Calculated properties

We ran HSE on Li2Nb2Se3O in P3m1 and found that its density is 5.990 g/cm³, its mean distance to the nearest neighbour is 2.476 Å, its lattice constant a is 3.313 Å, its lattice constant c is 13.20 Å and its mean distance from the O site to its 6 nearest neighbours is 2.339 Å.

When Hf2TaNbGe2 in P-4m2 is calculated with r²SCAN, the density is 11.78 g/cm³, the mean distance to the nearest neighbour is 2.745 Å, the lattice constant a is 3.827 Å, the lattice constant c is 7.471 Å and the mean distance from the Hf site to its 5 nearest neighbours is 2.798 Å.

When HfZr2S4Se2 in Cm is calculated with HSE06+D3, the density is 4.975 g/cm³, the mean distance to the nearest neighbour is 2.565 Å, the lattice constant a is 6.376 Å, the lattice constant b is 11.05 Å, the lattice constant c is 6.133 Å and the β of the conventional cell is 90.02 °.

We ran GGA-PBEsol on LiRbSe in P4/nmm, tetragonal and found that its density is 3.660 g/cm³, its mean distance to the nearest neighbour is 2.907 Å, its lattice constant a is 4.570 Å, its lattice constant c is 7.444 Å and its mean distance from the Rb site to its 9 nearest neighbours is 3.435 Å.

We ran r²SCAN on Y2O3 in R-3c and found that its density is 5.148 g/cm³, its mean distance to the nearest neighbour is 2.236 Å, its lattice constant a is 5.784 Å, its lattice constant c is 15.08 Å and its mean distance from Y to its 6 nearest neighbours is 2.294 Å. When Y2O3 (cubic, Ia-3) is measured, the density is 5.03 g/cm³ (theoretical density).

We ran r²SCAN on GaPtTa in F-43m, cubic (uniaxially strained by -1% along [110]) and found that its density is 13.62 g/cm³, its mean distance to the nearest neighbour is 2.599 Å, its shortest distance from Pt to its first shell of neighbours is 2.599 Å, its longest distance from Pt to its first shell of neighbours is 2.609 Å and its mean transverse strain is 0.323 %.

We ran GGA-PBEsol on Na2LiAs in P63/mmc and found that its density is 2.475 g/cm³, its mean distance to the nearest neighbour is 2.846 Å, its lattice constant a is 4.657 Å, its lattice constant c is 9.133 Å and its mean distance from the As site to its 11 nearest neighbours is 2.970 Å.

When NaScSe2 in R3m, rhombohedral is calculated with HSE, the density is 3.667 g/cm³, the mean distance to the nearest neighbour is 2.729 Å, the lattice constant a is 3.938 Å, the lattice constant c is 22.85 Å and the mean distance from the Na site to its 4 nearest neighbours is 2.881 Å.